Calculated properties

clean Ru(0001), band of the antisymmetric deformation of CH3 bonded to Al (2 modes per cell) at the reacting site after the step AlMe2(OiPr) → AlMe(OiPr)* + Me*, 1.0 nm² surface cell / r²SCAN+rVV10 (remark: such values missed their lab check in r2SCAN+rVV10; the product may have lower forms) / harmonic wavenumber (intensity-weighted mean): 1428 cm-1 / harmonic wavenumber with D in place of H: 1032 cm-1
alpha-quartz SiO$_{2}$ (P3$_{2}$21), Na in an interstitial position paired with B at the Si position, charge +1, spin 1/2, about C1 symmetry, nucleus: B with 3 O at 1.35 to 1.39 Å, part of the defect, 2.57 Å from the atom with the most spin / r²SCAN on HSE06 geometries (remark: not fully relaxed) / quadrupole coupling eQVzz/h of ¹¹B: 3.39 MHz / net spin on the atom (in its Voronoi cell): -0.002 electrons
a-InGaZnO (In:Ga:Zn = 3:1:1), Zn atom (bonded to 4 O; 3.46 Å from the defect) at an O vacancy holding one H (charge -1; as H on metal; the missing O was bonded to 2 In and 1 Ga; nearest metals In at 2.0 Å, Ga at 2.2 Å, In at 2.3 Å, In at 3.4 Å and Ga at 3.6 Å) / LAK on r²SCAN geometries (remark: such values missed their lab check; a learned potential made the glass; metals trap two of the electrons, and in HSE06 such forms are almost never as stable as charge +1) / quadrupole coupling C_Q of ⁶⁷Zn: 39.8 MHz
AbBcBbA BcCaCcB → AbBcBbA CaAbAaC interlayer slide in parallel bilayer WSi$_{2}$N$_{4}$, biaxial strain of +4%, stacking sequence read from the bottom up, capital letters denote anions / rev-vdW-DF2 (remark: not checked against measurements) / lattice constant (fixed at the lone layer's with this strain): 3.025 Å / change in the electrostatic potential step (vacuum above minus below): -435.0 mV / switchable 2D polarization (half the magnitude of the change in the vertical dipole per area): 1.926 pC/m / peak interlayer shear stress: 587 MPa / 2D elastic constant C11 of one layer: 428.7 N/m / 2D elastic constant C12 of one layer: 89.2 N/m
oxidative attack of H$_{2}$O$_{2}$ on the Si–Si bond of Si(SiH$_{3}$)F$_{2}$–SiH$_{3}$ (a cluster representing silicon) in water, cluster-continuum, 1 added explicit waters, etchant at 1 M, stepwise oxidative path / PBE0-D3(BJ)/SMD//B3LYP-D4 (remark: this method missed its lab check) / Gibbs energy barrier at 25 °C (largest rise from the reactants or any minimum reached first): 104.4 kJ/mol / log10 of the Eyring rate per bond in s⁻¹ (25 °C, 1 mol/L of etchant): -5.5
reaction Zr(MeCp)2* → Zr(MeCp)* + (MeCp)* on Al-terminated D023-ZrAl3(110) / optB88-vdW//rev-vdW-DF2 (remark: the same calculation in rev-vdW-DF2 missed its lab check) / activation barrier from the adsorbed reactant: 0.73 eV
cubic NiSi$_{2}$ (Fm$\bar{3}$m), K at the Si position / RPBE on r²SCAN geometries (remark: not checked against measurements) / solution energy (against bulk K and bulk Si): 4.40 eV
TiSi2 (Cmcm), C trapped at a vacancy of Si, the lowest of the inequivalent Si sites / r2SCAN (remark: not checked against measurements) / log10 of the vacancies per host atom needed to trap half of the C (100 °C): -16.8 / log10 of the vacancies per host atom needed to trap half of the C (400 °C): -9.8 / log10 of the vacancies per host atom needed to trap half of the C (800 °C): -6.5
gas-phase abstraction Rh(MeCp)(chd) + Cl → Rh(cyclo[CH2CHCHCHCHCH])(MeCp) + HCl, chd: 1,3-cyclohexadiene / transition-state theory with Eckart tunneling on ωB97M-V//ωB97X-D3(BJ) (remark: not checked against measurements; in ωB97M-V at 300 °C it's limited by collisions, so only an upper bound; overstated, as the saddle lies below the reactants) / log10 of the reaction probability per collision (100 °C, high-pressure limit): 0.0 / log10 of the reaction probability per collision (200 °C, high-pressure limit): 0.0 / log10 of the reaction probability per collision (300 °C, high-pressure limit): 0.0 / log10 of the reaction probability per collision (400 °C, high-pressure limit): 0.0
cobalt thermal ALD on Co(0001), precursor Co(CH$_{2}$CHCH$_{2}$)(CO)$_{3}$, second reactant O$_{2}$, third reactant CH$_{3}$OH, doses: 10 Pa for 2 s then 100 Pa for 10 s then 100 Pa for 10 s, with 5 s purges / a mean-field microkinetic model on RPBE//rev-vdW-DF2 (worse than guessing on published processes) (remark: this model missed its lab check; the model has no sink for the precursor's carbon, so any that stays limits growth; saturation is unsure, as dense layers rebuild the surface) / lowest temperature of the ALD window (scanned from 50 to 400 °C): 175 °C
AlN, Hf at the Al position paired with Hf at the Al position, charge +1, spin 1/2, about Cs symmetry, nucleus: Al with 4 N at 1.87 to 1.91 Å, 3.08 Å from the atom with the most spin / r²SCAN on HSE06 geometries / quadrupole coupling eQVzz/h of ²⁷Al: -3.19 MHz / net spin on the atom (in its Voronoi cell): 0.077 electrons
a-InGaZnO (In:Ga:Zn = 10:1:1), O atom (neighbours In at 2.07 Å (which has 5 O), In at 2.08 Å (5 O), In at 2.17 Å (6 O); 2.62 Å from the defect) at an O vacancy (charge 0; the missing O was bonded to 3 In and 1 Zn; nearest metals In at 2.1 Å, In at 2.1 Å, Zn at 2.6 Å, In at 2.9 Å and Zn at 3.7 Å) / LAK with a full core hole on r²SCAN geometries (remark: such values missed their lab check; a learned potential made the glass) / shift of the onset of the O K-edge absorption (relative to the same atom without the defect): -0.66 eV / shift of the centroid of the O K-edge absorption (relative to the same atom without the defect): -0.09 eV
monolayer MoS$_{2}$, one impact of a neutral 75 eV Ar atom, θ = 0°, impact point 0.1 Å from the topmost atom, S, trajectory 0.10 Å from top-level S and 1.73 Å from Mo lying 1.6 Å beneath the top, T = 0 K, at the instant of maximum force on the projectile / r²SCAN molecular dynamics (remark: one trajectory, not a mean) / force on the projectile: 127.6 eV/Å / distance from the projectile to the nearest S atom: 1.23 Å / depth of the projectile (below the host's highest atom, negative above it): -1.02 Å / kinetic energy of the projectile: 25.07 eV
amorphous Al2O3 with 7.2 OH per nm², intact adsorbed SiH3(NiPr2), coverage 0.90 per nm² / r²SCAN on r²SCAN+rVV10 geometries (remark: one small patch, and a learned potential made the glass; the surface is metastable, as it has a lower form) / shift of the vacuum level by the adsorbate (relative to the adsorbate-free surface): -0.42 eV
4H-SiC, Si on the C site paired with O at the C position, 4H polytype, charge +1, spin 1/2, on the hexagonal site of C and the quasi-cubic site of C, about Cs symmetry, nucleus: O with 3 Si at 1.78 to 1.81 Å, part of the defect, 2.7 Å from the atom with the most spin / HSE06 (remark: this charge is never the stable one) / net p spin on the atom (in its PAW sphere): 0.039 electrons
CuAl2 (I4/mcm), randomly placed Zr atoms on Al sites, 2.9 per 100 lattice sites, or 4% of the Al sites / PBEsol (remark: many defects may have changed form on relaxing) / root-mean-square displacement of the atoms from their lattice sites: 0.22 Å / largest principal strain against the perfect crystal at equal volume (in any cell, uncertain by up to 2 points): 0.9 %
cubic Ir (Fm$\bar{3}$m), Al solute atom at the (111) surface, with respect to substitutional Al on a mid-terrace top-layer Ir site, unreconstructed stepped (332) surface with 12.5 Å wide terraces separated by close-packed, {111}-microfaceted B steps, one Al every 8.1 Å along the step direction / RPBE on rescaled PBEsol geometries (remark: not checked against measurements) / site energy (in place of a step-edge Ir atom): -0.37 eV / site energy (in place of a top-layer Ir atom at the step's foot): 0.32 eV / site energy (attached to the step as an adatom, with the extra Ir atom at the bulk's energy): 0.10 eV / site energy (as an adatom on the terrace, with the extra Ir atom at the bulk's energy): 0.84 eV
near-interface oxygen interstitial in a-HfO$_{2}$/ML-MoS$_{2}$, 0.1 Å into the monolayer MoS2 from interface 2, bonded to 3 Hf at charge +2, bonded to 3 Hf at charge -2 / TASK (remark: one site in one model; a metastable level in HSE06; the defect moves or rebonds away from this site; its depth differs with its charge; the same calculation in HSE06 missed its lab check) / transition level above valence band of monolayer MoS2 (-1/-2): 1.05 eV
Mg grain boundary diffusion along the Σ9 (221)[1$\bar{1}$0] symmetric tilt boundary in fcc Cu / r2SCAN (remark: this method missed its lab check) / migration barrier of the pair of substitutional Mg and a vacancy on Cu sites (along [1-10]): 0.82 eV / migration barrier of the pair of substitutional Mg and a vacancy on Cu sites (along [11-4]): 1.31 eV
polar orthorhombic (Pca21) ZrO2 with Y on 12.5% of the cation sites and compensating vacancies on 3.12% of the O sites, (001) film at +2% biaxial strain, one quasi-random Zr28Y4O62 cell / HSE06 on r²SCAN+rVV10 geometries (remark: not checked against measurements; a more distorted form of the stress-free polar phase is lower) / theoretical band gap (counting any defect levels): 4.93 eV
a-InGaZnO (In:Ga:Zn = 2:1:3), O atom (bonded to 1 In, 1 Ga and 2 Zn; 2.52 Å from the defect) at an O vacancy holding one H (charge -1; as H on metal; the missing O was bonded to 2 In and 2 Zn; nearest metals Zn at 1.7 Å, In at 1.8 Å, Zn at 2.0 Å, In at 2.4 Å and In at 3.5 Å) / r2SCAN (remark: not checked against measurements; a learned potential made the glass; it may ionize in a larger cell; metals trap two of the electrons, and in HSE06 such forms are almost never as stable as charge +1; without the cell's charged background, about 0.2 eV higher per unit of positive charge; with the core hole its sign may differ) / initial-state O 1s binding-energy shift (relative to its element's mean in the defect-free film): -0.34 eV / initial-state O 1s binding-energy shift (relative to the same atom without the defect): 0.19 eV
ZrHfO$_{4}$ (Pc), Si at the Hf position paired with N at the O position, polar orthorhombic phase, Hf and Zr in alternate (001) planes, charge +3, at a 3-fold site of O, C1 symmetry, local vibrational mode: the highest of 2 / HSE06 at r²SCAN's lattice (remark: its lab check passed, but had no case like this) / harmonic wavenumber: 1027 cm-1
Ta$_{3}$N$_{5}$ in non-crystalline form, one Ar atom, lowest-energy site in one cell, centered 2.61 Å from the nearest atom of the pristine glass, shortest contact Ar–N 2.70 Å / r²SCAN on r²SCAN+rVV10 geometries (remark: not checked against measurements; a learned potential made the glass; bonds of the glass change) / solution energy (from the free gas, negative if bound): 1.53 eV
monoclinic HfO$_{2}$, Nb at the Hf position paired with Lu at the Hf position, most stable geometry for each charge state / HSEsol (remark: not checked against measurements) / relaxation volume (charge +1, Fermi level at the valence band top): 0.0 Å³ / relaxation volume (charge +1, Fermi level at the conduction band bottom): 1.8 Å³